| formula | symmetry | system | functional | remark | result |
|---|---|---|---|---|---|
| BaPtInSn2 | No. 44 | under biaxial strain of +0.8% in the (001) plane | PET-OMAD-S (machine-learned potential) | - | E_strain 0.724 meV per atom; average in-plane normal stress (+ tensile, − compressive) 0.558 GPa |
| TaNO | No. 109 | under biaxial strain of -3% in the (001) plane | PBEsol | - | E_strain 25.56 meV per atom; average in-plane normal stress (+ tensile, − compressive) -9.623 GPa |
| Ba4SSe3 | No. 65 | under biaxial strain of +1.2% in the (100) plane | r2SCAN | - | E_strain 2.410 meV per atom; average in-plane normal stress (+ tensile, − compressive) 0.885 GPa |
| body-centered tetragonal indium metal | - | [001] axis strained by +2%, remaining dimensions unchanged | PBEsol+D3(BJ) | doubtful: the k-mesh, or the interpolation on it, may be too coarse | E_strain 1.927 meV per atom; uniaxial stress σ (positive in tension) 1.092 GPa |